First-principles data

At the HSE06 on r2SCAN+rVV10 geometries level, a perovskite cell of 8 BaTiO3 units with 7 of its titanium atoms replaced by tin (one quasi-random cell, stress-free) (remark: not checked against measurements) shows an energy relative to 0.125 perovskite BaTiO3 + 0.875 perovskite BaSnO3 of 5.5 meV per formula unit.